Al8Te4Se3S, sheet; r²SCAN; CBM effective mass: 0.46 m_0
trigonal PbSi₅C₆ (P3m1, no. 156), N dopant on a C site (site 6 of 6), doped with 4.17% nitrogen; GGA-PBEsol; unit-cell parameter a: 3.149 Å; length of lattice vector c: 16.02 Å; mean dopant-site bond length (CN = 3): 1.813 Å; relative change in volume per atom: 0.087 %
rhombohedral Ta₂Nb₂C₃ (R3m, no. 160), neutral C monovacancy (site 3 of 3), 28-atom host supercell, chemical potentials taken from the elemental phases; MACE-MPA-0 (machine-learned potential); energy of formation: 0.5 eV
NH4CdCl3-type RbPbI₃; PET-OMat-S (machine-learned potential); mean atomic volume: 46 Å³/atom
B2 FeRh (Pm3̄m, no. 221), (110) face, d_slab = 10.5 Å; GGA-PBEsol (remark: doubtful); electronic density of states near the Fermi level (within about 0.2 eV): 0.927 states/eV per atom
trigonal ZrSeTe (P3m1, no. 156), two-dimensional crystal, 3-layer; LDA; cleaving energy: 0.3 J m⁻²
triclinic BeAgGaS₃ (P1̄, no. 2); HSE06@PBE; calculated lowest direct band-gap energy E_dir: 3.183 eV
tetragonal Cs₂IBr (P4/mmm, no. 123), Se dopant on a Br site, 1 in every 8 substituted; GGA-PBEsol (remark: doubtful); maximum site-projected spin moment: 0.488 Bohr magnetons